First-principles data

ScPdPtZn (#119) was studied in DFT (r2SCAN), where its heat of formation equals -0.94 eV atom⁻¹.